First-principles data

Task: estimate the RPBE on r2SCAN geometries result for Mg substituting for Ru in amorphous Ru₅₀Ti₅₀ (mean over sites) (remark: not checked against measurements; a learned potential made the glass; only 2 sites gave a value; sites were chosen for an easy hop of the host's atom).
Answer: barrier to hop into a neighbouring Ru vacancy 0.29 eV